compound, space group, case, method, atomic volume [Å³ per atom]
PtRhNiAl3, P4mm, -, DFT-r2SCAN, 13.1
Sr3Au2Zn2As4, P-3m1, -, DFT-r2SCAN, 24.0
Bi2 Ge2 O7, #227, -1.2% uniaxial strain along [001], DFT-HSE06, 11.8
Br4 I2 K2 Ti1, #12, at 6 GPa, DFT-PBEsol, 26.6
Be6 Cd1 Hg1 Te8, #216, -, MACE-MPA-0 (machine-learned potential), 26.0
As2 Ca1 Ge1, #122, at 0.5 GPa, PET-OMAD-S (machine-learned potential), 24.8
tetragonal perovskite strontium hafnate, -, +1.5% uniaxial strain along [110], DFT-PBEsol, 13.6
B2 Ti2 W1, #127, -, DFT-r2SCAN, 11.5
YScAu2Si2, P3m1, at 12 GPa, DFT-r2SCAN, 17.4
Mg2NiAl, P63/mmc, -0.75% uniaxial strain along [1-100], EAM (force field), 19.0
P1 Sb1 Sr3, #59, -, DFT-PBEsol, 33.3
Bi2 In9 Sn1, #123, -0.5% biaxial strain in the (001) plane, DFT-r2SCAN, 27.6